r2SCAN+rVV10 predicts that the band of the wag of SiH2 bonded to Cl and Si (one mode per cell) at the reacting site before the step SiH2Cl* → SiH* + HCl(g) (at two bonded surface atoms (Si-SiH2Cl and Si-H)) on otherwise H-terminated Si(110) (1.3 nm² per periodic cell) has a harmonic vibrational frequency of 804 cm-1 and an ω_harm (D in place of H) of 603 cm-1.

rev-vdW-DF2 predicts that the band of the O-H stretch of OH bonded to Si (2 modes per cell) at the reacting site before the step O-H* + InMe3 → O-InMe2* + CH4 on (101) surface of α-cristobalite SiO2 with 4.9 Q³ silanols/nm² (1.6 nm² per periodic cell) (remark: such values missed their lab check in r2SCAN+rVV10) has an intensity-weighted band centre (harmonic) of 3622 cm-1.